We ran DFT-r2SCAN on CuAgAu3 (C2/m) and found that its mean Bader charge (Cu) is 0.37 e, its mean Bader charge (Ag) is 0.19 e and its mean Bader charge (Au) is -0.19 e.